Calculated properties

| Crystal | Symmetry | System | Method | Remark | Result | experiment |
|---|---|---|---|---|---|---|
| InGaSbAs | R3m | - | SCAN | doubtful: it includes the strain energy of another functional's geometry | E_form -0.15 eV atom⁻¹ | - |
| alpha-Sn | Fd-3m | - | GFN1-xTB (tight binding) | - | estimated Vickers hardness (empirical correlation) 2.639 GPa; polycrystalline P-wave velocity 3.783 km s⁻¹; vt (polycrystal) 1.747 km s⁻¹; elastic Debye temperature θD 180.1 K | Debye temperature = 210 K (gray); Sn (I41/amd): Vickers hardness = 5 kgf/mm² (typical value), longitudinal speed of sound = 3.43 km/s, transverse speed of sound = 1600 m/s (298 K, approximate typical value) |
| monoclinic Mo4S3Se4Te | #6 | under uniaxial strain of -1% in the [010] direction | HSE06@PBE | - | calculated bandgap energy 1.01 eV | - |
| CuAsH4 | Cmmm | at 4 GPa | DFT (LDA) | - | DOS(EF) 0.186 states/eV per atom | - |